First-principles data

[PET-OMat-S (machine-learned potential)] As1 Ca1 H1 Mn1 in P4/nmm: volume = 15.4 Å³/atom
[TM] C3 N3 Nb2 W4 in P3m1: volume = 10.6 Å³/atom
[DFT (PBEsol)] Si2 W1 in Cmcm: density of states within about 0.2 eV of the Fermi level = 0.310 states/eV per atom
[DFT (PBEsol)] Hf1 Ir1 O6 Sr2 in C2/m: energy of formation = -2.57 eV/atom
[DFT (PBEsol)] Sn1 Zr2 in I4/mcm: volume = 22.2 Å³/atom
[PET-OMat-S (machine-learned potential)] ordered ZnS0.5Se0.5 in Cm, Cm order with 44% unlike pairs: energy of formation = -0.75 eV/atom
[MACE-MPA-0 (machine-learned potential)] Hg1 S4 Sn1 Tl2 in C2: lowest optical phonon at the zone centre (negative if imaginary) = 13.05 cm⁻¹
[WC] LaB6 in Pm-3m: density of states within about 0.2 eV of the Fermi level = 0.134 states/eV per atom